First-principles data

According to r2SCAN, monoclinic intermetallic Y8IrPd2 [C2/m, no. 12] has a field gradient Vzz (Ir) of -9.46 ×10²¹ V/m², a field gradient's asymmetry (Ir) of 0.29, a quadrupole coupling size (Ir) of 187 MHz and a highest NQR line (Ir) of 94.6 MHz.
According to r²SCAN with HSE06 band edges, a film of HfSn on InP(100) (remark: this method failed its lab check) has an electron barrier of 0.32 eV.
At the r²SCAN+SOC level, La2Fe7 [R-3m] shows a magnetic anisotropy constant of -2.12 MJ/m³ and a magnetic anisotropy energy of -0.28 meV per magnetic atom.
According to r²SCAN+rVV10 with HSE06 band edges, a Cu interstitial defect in orthorhombic Au2(SeO3)2(SeO4) [Cmc21, no. 36] (in equilibrium with the phases into which the crystal would decompose) (remark: further charges may be stable) has a formation energy with Fermi level at valence band top (charge +1) of -0.14 eV.
At the r2SCAN level, tetragonal intermetallic Y2Ir4GaSn3 [P-4m2, no. 115] shows an elastic constant (C44) of 6.5 GPa.
At the r²SCAN+SOC level, tetragonal ordered Zr0.75Ti0.25Zn [P4/mmm, no. 123] shows an orbital moments (spins along c, Ti) of -0.005 μB and an orbital moments (spins along b, Ti) of -0.013 μB.
At the r2SCAN level, TiAuGaAl [Pmmm] shows a field gradient Vzz (Au) of 19.9 ×10²¹ V/m² and a field gradient's asymmetry (Au) of 0.42.
At the r2SCAN level, MgTa2Ir2 [P4/mbm] shows a field gradient Vzz (Ir) of -8.76 ×10²¹ V/m², a field gradient's asymmetry (Ir) of 0.65, a quadrupole coupling size (Ir) of 173 MHz and a highest NQR line (Ir) of 92.2 MHz.
According to r²SCAN+rVV10 with HSE06 band edges, monoclinic Zn3Mo2O9(001) with a tetragonal BiOF(001) overlayer (remark: this method missed its lab check) has a conduction offset (film less substrate) of -0.97 eV.
According to HSE06+SOC, electrons as charge carriers in orthorhombic LaZr2F11 (lanthanum zirconium fluoride) [Ibam, no. 72] has a Seebeck coefficient at 600 K (doping 1e+18 per cm³) of -745 μV/K, a Seebeck coefficient at 600 K (doping 1e+19 per cm³) of -546 μV/K, a Seebeck coefficient at 600 K (doping 1e+20 per cm³) of -348 μV/K and a Seebeck coefficient at 600 K (doping 1e+21 per cm³) of -150 μV/K.
According to r²SCAN+rVV10, a film of α-Ga(111) on hexagonal CaTa4O11(10-12) has an interface dipole of 0.44 eV.
According to r2SCAN, 197Au Mössbauer spectroscopy of tetragonal intermetallic PdCuAu2 [P4/mmm, no. 123] has a quadrupole splitting (Au) of -0.98 mm/s, a field gradient Vzz (Au) of -8.76 ×10²¹ V/m² and a field gradient's asymmetry (Au) of 0.60.
According to r2SCAN, trigonal sodium sulfite [P-3, no. 147] (at 300 K) has a median lifetime (heat carriers) of 1.6 ps.
At the r2SCAN level, the 197Au Mössbauer spectrum of SrCuAuSn2 [I-4m2] shows a quadrupole splitting (Au) of -0.29 mm/s, a field gradient Vzz (Au) of -2.73 ×10²¹ V/m² and a field gradient's asymmetry (Au) of 0.00.
At the HSE06+SOC level, electrons as charge carriers in huttonite (thorium silicate) (remark: The electrons are so heavy that they may hop rather than move in bands, which the calculation assumes) shows a Seebeck coefficient at 600 K (doping 1e+18 per cm³) of -820 μV/K, a Seebeck coefficient at 600 K (doping 1e+19 per cm³) of -622 μV/K, a Seebeck coefficient at 600 K (doping 1e+20 per cm³) of -424 μV/K and a Seebeck coefficient at 600 K (doping 1e+21 per cm³) of -226 μV/K.
According to r2SCAN, tetragonal intermetallic Sr2Pt4AuSn3 [P-4m2, no. 115] has a field gradient Vzz (Au) of 4.79 ×10²¹ V/m² and a field gradient's asymmetry (Au) of 0.00.